* cesium silver indium chloride double perovskite: PBEsol (remark: doubtful) hole mass (harmonic mean over directions) 0.617 m_e
* Al4PAs3 (Amm2, #38): PBE hole mass (harmonic mean over directions) 0.253 m_e, shear modulus (Hill average) 41.59 GPa, Young's modulus (Hill average) 104.4 GPa, Poisson's ratio (Hill average) 0.255, Vickers hardness (empirical estimate) 6.280 GPa
* KTlAl2F8 (Cmmm, #65), +2% equibiaxial strain in (001), other strain components zero: revPBE hole mass (harmonic mean over directions) 1.465 m_e
* YScInN3 (P3m1, #156), shear strain of +1.5% between the [11-20] and [1-100] directions: vdW-DF2 (remark: doubtful) hole mass (harmonic mean over directions) 0.514 m_e